- Gd3Ga5O12 (GGG) (space group Ia-3d): r2SCAN meta-GGA aggregate shear modulus 86.6 GPa, isotropic Poisson's ratio 0.287, elastic stiffness constant C12 119 GPa, elastic stiffness constant C13 119 GPa, elastic stiffness constant C44 89.5 GPa, elastic stiffness constant C66 89.5 GPa [measured: shear modulus = 88.25 GPa (garnet, single crystal, 298 K, Hill average of single-crystal constants, adiabatic, ultrasonic pulse), Poisson's ratio = 0.281 (garnet, 298 K, Hill average of single-crystal stiffnesses), C12 = 116.01 GPa (garnet, single crystal, 293 K), C44 = 90.42 GPa (garnet, single crystal)]